Simulation summary

r2SCAN gives Zr2V2Si3 in C2/m a mass density of 5.506 g/cm3, a mean distance to the closest neighbouring atom of 2.529 Å, a lattice parameter along the a axis of 9.945 Å, a lattice parameter b of 3.553 Å, a unit-cell edge length c of 6.883 Å and a conventional unit cell angle β of 113.9 °. r2SCAN gives Ga4CdS7 in C2/c a mass density of 3.714 g/cm3, a mean distance to the closest neighbouring atom of 2.287 Å, a lattice parameter along the a axis of 15.72 Å, a lattice parameter b of 10.77 Å, a unit-cell edge length c of 6.649 Å and a conventional unit cell angle β of 102.1 °. PBEsol predicts that Zn2SnCd2Te5 in P1 (Cm chemical order, 37% hetero-pairs) has a mass density of 5.740 g/cm3 and a mean distance to the closest neighbouring atom of 2.711 Å. HSE06+D3 gives Kr in P63/mmc a mass density of 2.417 g/cm3. As measured, Kr (fcc, Fm-3m) has a density of 3 g/cm³ (85 K, X-ray). PBEsol gives Li3PSe4 in I-42m a mass density of 3.396 g/cm3, a mean distance to the closest neighbouring atom of 2.344 Å, a lattice parameter along the a axis of 5.952 Å, a unit-cell edge length c of 10.15 Å and a ⟨dNN⟩ (Li site, 4-fold coordination) of 2.550 Å. r2SCAN predicts that TaPd2Au in R-3m has a mass density of 15.02 g/cm3, a mean distance to the closest neighbouring atom of 2.783 Å, a lattice parameter along the a axis of 2.867 Å, a unit-cell edge length c of 27.52 Å and a ⟨dNN⟩ (Ta site, 12-fold coordination) of 2.811 Å. HSE06 predicts that ThK4S4 in C2/m has a mass density of 2.853 g/cm3, a mean distance to the closest neighbouring atom of 2.927 Å, a lattice parameter along the a axis of 15.07 Å, a lattice parameter b of 4.352 Å, a unit-cell edge length c of 10.75 Å and a conventional unit cell angle β of 121.4 °. r2SCAN gives FeSb2O6 in P-31m (P-31m chemical order, 33% hetero-pairs) a mass density of 6.002 g/cm3, a mean distance to the closest neighbouring atom of 1.991 Å, a lattice parameter along the a axis of 5.182 Å and a unit-cell edge length c of 9.407 Å. r2SCAN predicts that TaLuO4 in Cmc2_1 has a mass density of 8.902 g/cm3, a mean distance to the closest neighbouring atom of 1.994 Å, a lattice parameter along the a axis of 3.819 Å, a lattice parameter b of 15.31 Å, a unit-cell edge length c of 5.360 Å and a ⟨dNN⟩ (Lu site, 9-fold coordination) of 2.569 Å. In experiments on TaLuO4 (phase not stated), the density is 9.75 g/cm³. PBEsol gives KAg2AsCl6 in R-3 a mass density of 3.225 g/cm3, a mean distance to the closest neighbouring atom of 2.593 Å, a lattice parameter along the a axis of 6.671 Å, a unit-cell edge length c of 21.74 Å and a ⟨dNN⟩ (As site, 6-fold coordination) of 2.501 Å. r2SCAN gives IrMg2O4 in P2/m a mass density of 6.855 g/cm3, a mean distance to the closest neighbouring atom of 2.001 Å, a lattice parameter along the a axis of 4.918 Å, a lattice parameter b of 3.112 Å, a unit-cell edge length c of 5.034 Å and a conventional unit cell angle β of 106.6 °. r2SCAN predicts that Mo3NbTa2 in I4/mmm (I4/mmm chemical order, 67% hetero-pairs) has a mass density of 12.32 g/cm3, a mean distance to the closest neighbouring atom of 2.785 Å, a lattice parameter along the a axis of 4.549 Å and a unit-cell edge length c of 19.35 Å. r2SCAN predicts that MgCa2GeN in P4/mmm has a mass density of 3.216 g/cm3, a mean distance to the closest neighbouring atom of 2.438 Å, a lattice parameter along the a axis of 4.919 Å, a unit-cell edge length c of 4.078 Å and a ⟨dNN⟩ (Ge site, 12-fold coordination) of 3.289 Å. r2SCAN gives Cu4RhSc5 in P4/mmm a mass density of 5.701 g/cm3, a mean distance to the closest neighbouring atom of 2.797 Å, a lattice parameter along the a axis of 3.226 Å, a unit-cell edge length c of 16.29 Å and a ⟨dNN⟩ (Cu site, 8-fold coordination) of 2.805 Å. PBEsol predicts that Fe13Ge3 in Pm-3m ((001) plane strained biaxially by +1.5%) has a mass density of 8.708 g/cm3, a mean distance to the closest neighbouring atom of 2.434 Å, a shortest Fe–neighbor distance in the first coordination shell of 2.422 Å, a maximum distance from Fe to its first-shell neighbors of 2.468 Å and a strain perpendicular to the (001) plane of -1.938 %. PBEsol gives CaI2 in Pnma a mass density of 4.048 g/cm3, a mean distance to the closest neighbouring atom of 3.097 Å, a lattice parameter along the a axis of 15.15 Å, a lattice parameter b of 4.486 Å, a unit-cell edge length c of 7.094 Å and a ⟨dNN⟩ (Ca site, 7-fold coordination) of 3.298 Å. As measured, CaI2 (P-3m1) has a density of 3.96 g/cm³ (288 to 298 K).